Calculated properties

C₁₃H₁₄O₇ (#15) / r²SCAN+rVV10 / electron DOS mass mde: 7.8 m0 / effective density of states at the conduction band edge at 300 K: 5.5e+20 per cm³ / energy of the next conduction band above the lowest one: 0.14 eV / hole effective mass: 27 m0 / hole DOS effective mass: 19 m0 / VB effective density of states at 300 K: 2.1e+21 per cm³
Li₄GdSbO₆ (#5) / r2SCAN / electron DOS mass mde: 0.33 m0 / effective density of states at the conduction band edge at 300 K: 4.7e+18 per cm³ / CB1–CB2 separation within the CBM spin channel: 2.71 eV / E_CBM(opposite spin) − E_CBM: 0.11 eV / hole effective mass: 4.0 m0 / hole DOS effective mass: 2.9 m0
La₂AmO₅ (#15) / r2SCAN / electron DOS mass mde: 10 m0 / effective density of states at the conduction band edge at 300 K: 8.2e+20 per cm³ / CB1–CB2 separation within the CBM spin channel: 0.10 eV / E_CBM(opposite spin) − E_CBM: 1.64 eV / hole effective mass: 11 m0 / hole DOS effective mass: 10 m0
C₁₃H₁₂N₂O₃ (#2) / r²SCAN+rVV10 / electron DOS mass mde: 4.1 m0 / effective density of states at the conduction band edge at 300 K: 2.1e+20 per cm³ / energy of the next conduction band above the lowest one: 0.37 eV / hole effective mass: 13 m0 / hole DOS effective mass: 7.7 m0 / VB effective density of states at 300 K: 5.4e+20 per cm³
C₉H₁₂N₂O₅ (#4) / r²SCAN+rVV10 / electron DOS mass mde: 6.3 m0 / effective density of states at the conduction band edge at 300 K: 3.9e+20 per cm³ / energy of the next conduction band above the lowest one: 0.00 eV / hole effective mass: 12 m0 / hole DOS effective mass: 6.6 m0 / VB effective density of states at 300 K: 4.3e+20 per cm³
C₁₆H₁₄N₂O₁₀ (#2) / r²SCAN+rVV10 / electron DOS mass mde: 3.5 m0 / effective density of states at the conduction band edge at 300 K: 1.7e+20 per cm³ / energy of the next conduction band above the lowest one: 1.34 eV / hole effective mass: 39 m0 / hole DOS effective mass: 17 m0 / VB effective density of states at 300 K: 1.7e+21 per cm³
BaZn₂Si₂O₇ (#63) / r2SCAN / electron DOS mass mde: 0.42 m0 / effective density of states at the conduction band edge at 300 K: 6.9e+18 per cm³ / energy of the next conduction band above the lowest one: 2.06 eV / hole effective mass: 3.0 m0 / hole DOS effective mass: 3.5 m0 / VB effective density of states at 300 K: 1.6e+20 per cm³
Sr3Ca5Mn8O24 (P4/mmm) / r²SCAN+U / electron DOS mass mde: 3.0 m0 / effective density of states at the conduction band edge at 300 K: 1.3e+20 per cm³ / CB1–CB2 separation within the CBM spin channel: 0.00 eV / hole effective mass: 1.4 m0 / hole DOS effective mass: 1.8 m0 / VB effective density of states at 300 K: 6e+19 per cm³
Rb4CdNp3O12 (Im-3m) / r2SCAN / electron DOS mass mde: 5.5 m0 / effective density of states at the conduction band edge at 300 K: 3.2e+20 per cm³ / CB1–CB2 separation within the CBM spin channel: 0.00 eV / hole DOS effective mass: 48 m0 / VB effective density of states at 300 K: 8.4e+21 per cm³ / VB1–VB2 splitting in the spin channel of the VBM: 0.00 eV
La₅Mg₂Mn₃O₁₅ (#2) / r²SCAN+U / electron DOS mass mde: 3.3 m0 / effective density of states at the conduction band edge at 300 K: 1.5e+20 per cm³ / CB1–CB2 separation within the CBM spin channel: 0.25 eV / hole effective mass: 0.81 m0 / hole DOS effective mass: 2.5 m0 / VB effective density of states at 300 K: 9.9e+19 per cm³
NaCuZrS₃ (#63) / r2SCAN / electron DOS mass mde: 1.6 m0 / effective density of states at the conduction band edge at 300 K: 5.3e+19 per cm³ / energy of the next conduction band above the lowest one: 0.00 eV / hole effective mass: 0.68 m0 / hole DOS effective mass: 1.7 m0 / VB effective density of states at 300 K: 5.5e+19 per cm³
PaIO₆ (#148) / r2SCAN / electron DOS mass mde: 4.2 m0 / effective density of states at the conduction band edge at 300 K: 2.1e+20 per cm³ / energy of the next conduction band above the lowest one: 0.52 eV / hole effective mass: 2.9 m0 / hole DOS effective mass: 6.7 m0 / VB effective density of states at 300 K: 4.3e+20 per cm³